Computed values

formula & symmetry & method & result \\
\hline
triclinic ClCsFe$_{3}$K$_{2}$O$_{14}$P$_{4}$ & P-1, #2 & r2SCAN+U shifted to the HSE06 gap & onset of direct absorption at 1 per μm 4.30 eV; calculated onset above band gap 0.33 eV; onset of direct absorption at 10 per μm 6.26 eV; direct absorption at 589 nm 0.00 per μm; efficiency of an ideal solar cell 0.5 μm thick by direct absorption 0.0 % \\
LiMgPtGe & F-43m & r²SCAN & formation energy -0.65 eV per atom \\
Y2MgAl3 & P63/mmc & r²SCAN & formation energy -0.45 eV per atom \\
monoclinic Ba$_{6}$SSe$_{2}$Te$_{3}$ & C2/m, #12 & HSE & calculated band gap 2.37 eV \\